Computed values

formula, symmetry, system, theory, result
cubic ScNi(110) surface, Pm3̄m, 4.4 Å film, TM, computed bandgap energy 0.00 eV
tetragonal Sr₂IrPt₃Ge₄, P4̄m2, "neutral germanium self-interstitial, 30-atom cell", PBEsol, electronic DOS in a window of about ±0.4 eV centered on the Fermi energy 0.427 states/eV per atom
Ta4Pd, Fmmm, "(001) surface, 11.1 Å film", PBEsol, work function Φ 4.97 eV
tetragonal RhSn₂, I4/mcm, "substitutional zirconium impurity at the rhodium site, 1 in 8", WC, electronic DOS in a window of about ±0.4 eV centered on the Fermi energy 0.440 states/eV per atom